1. gaseous NiCl2(C2H4)⁻, doublet, anion of: dichloro(ethylene)nickel: ωB97X-D3(BJ) Hirshfeld charge q(Ni) 0.05 e, Hirshfeld atomic charge of each Cl -0.48 e, Hirshfeld fragment charge q(C2H4) -0.09 e, Hirshfeld spin population on the Ni atom 0.98, Hirshfeld ρ$_s$ per Cl atom 0.04, Hirshfeld spin population on the ethylene ligand -0.05
2. aqueous cleavage of the Si-F bond of Si(OSiH3)(OH)2-F (a cluster model of fluorinated SiO2) by OH⁻, associative pathway, 3 additional explicit waters, etchant concentration 1 mol/L: PBE0-D3(BJ)/SMD//B3LYP-D4 (remark: this method missed its lab check) Gibbs free energy barrier at 25 °C (largest rise from the reactants or any preceding minimum) 53.7 kJ/mol, log10 of the pseudo-first-order Eyring rate constant per bond in s⁻¹ at 25 °C and 1 mol/L etchant 3.4
3. reactant complex of the gas-phase abstraction Ru(C6H6)(chd) + CH3 → Ru(cyclo[CH2CHCHCHCHCH])(C6H6) + CH4, doublet; chd: 1,3-cyclohexadiene: PBE0-D3(BJ)//ωB97X-D3(BJ) (remark: not checked against measurements) 298 K enthalpy referenced to the isolated reactants -4.4 kJ/mol
4. OSG (SiCOH) with one methyl group per three Si atoms (modeled as Si$_{30}$C$_{10}$O$_{55}$H$_{30}$), reaction Si-O + HF → Si-F + H-O of one molecule with one Si-O bond, r(Si–O) = 1.63 Å, θ(Si–O–Si) = 151°, one bond selected for low E$_{product}$, attacked Si CN = 3 (O) + 1 (C), leaving O CN = 2 (Si): transition-state theory on r²SCAN+rVV10 (remark: not checked against measurements; the glass is a bond-switching model; no tunnelling or back reaction) lg A at 25 °C (prefactor A in s⁻¹, incl. ZPVE contribution) 13.8, log10 of the rate constant in s⁻¹ from the pre-reaction complex at 400 °C 7.0, log₁₀ k$_{eff}$ (effective rate per bond in s⁻¹, equilibrium with 1 bar gas, 400 °C) 0.3, lg A at 400 °C (prefactor A in s⁻¹, incl. ZPVE contribution) 13.1, log10 of the rate constant in s⁻¹ from the pre-reaction complex at 900 °C 9.3, log₁₀ k$_{eff}$ (effective rate per bond in s⁻¹, equilibrium with 1 bar gas, 900 °C) 2.5